Calculations on the (110) surface of LiBeIrCu (F-43m) (3.9 Å film) with PBEsol (remark: doubtful) yield an electronic DOS in a window of about ±0.2 eV centered on the Fermi energy of 0.368 states/eV per atom.
With PBE, we obtain for the (11-20) face of hexagonal TaC (P63/mmc) (film 5.6 angstroms in thickness) a surface energy γ of 2.36 J m-2. In experiments on TaC (phase not stated), the mean surface energy is 1.29 J/m² (1373 K).
Calculations on chalcopyrite ZnGeP2 (I-42d) with PBE yield a ΔH_f of -0.23 eV atom⁻¹. Experimentally, it has a formation enthalpy of -0.251 eV/atom.
Calculations on a neutral N interstitial defect (N_i) in tetragonal Cu2Sb (P4/nmm) (Sb-rich environment, 24 atoms per supercell) with PBE yield a defect formation energy of 2.67 eV.
Calculations on monoclinic InAl7N4P4 (Cm) with r2SCAN yield a cell parameter a of 23.23 angstrom, a length of lattice vector b of 3.542 angstrom, a c lattice constant of 6.121 angstrom and a conventional unit cell angle β of 103.3 deg.
With PBE, we obtain for rhombohedral SiC (R3m) ((111) biaxial strain, ε_∥ = -1%) a cell parameter a of 3.065 angstrom and a c lattice constant of 7.601 angstrom.
Calculations on a neutral vacancy on the O sublattice (VO) in cubic EuO (Fm-3m) (simulation box of 32 atoms) with r2SCAN yield a cell spin magnetic moment of 113 μ_B and a maximum spin magnetic moment on a single atom of 6.632 μ_B.
Calculations on a neutral B interstitial defect (B_i) in monoclinic Cu3Al4 (C2/m) (Al-rich environment, 35 atoms per supercell) with PBE yield a defect formation energy of 0.76 eV.
Calculations on the (11-20) face of rhombohedral MgZnO2 (R-3m) (film 7.6 angstroms in thickness) with PBEsol yield an IP of 4.62 eV.
With PET-MAD-S 1.6 (machine-learned potential), we obtain for a neutral As antisite on the B site (AsB) in cubic BAs (B-rich environment, 54 atoms per supercell) a defect formation energy of 2.25 eV.
With PBEsol, we obtain for the (010) face of monoclinic MgV2O6 (C2/m) (film 6.9 angstroms in thickness) a surface energy γ of 0.50 J m-2.
With MACE-MPA-0+D3(BJ) (machine-learned potential), we obtain for tetragonal SrCaPCl (P4/mmm) a c44 of 22.19 GPa, a ν_H of 0.234, a longitudinal acoustic velocity (polycrystalline average) of 5.360 km s⁻¹, a speed of sound (shear waves, polycrystal) of 3.157 km s⁻¹ and a Debye temperature Θ_D from the average sound velocity of 349.2 K.